Calculated properties

rev-vdW-DF2 predicts that the reaction Ti(N(CH3)2)3(NH2)(Cp)* + H* → Ti(N(CH3)2)2(NH2)(Cp)* + HN(CH3)2* on N/Ti-terminated TiN(100) (remark: the saddle is only one stage's, and another may be higher; DFT didn't follow the whole path) has a Ti-N distance in the transition state (breaking bond) of 2.27 Å, a N-H distance in the transition state (forming bond) of 1.50 Å, a magnitude of the transition state's imaginary frequency (rigid slab) of 970 cm-1, a net Bader charge on the adsorbate in the transition state of -0.36 e and a zero-point correction to the forward barrier of 0.01 eV.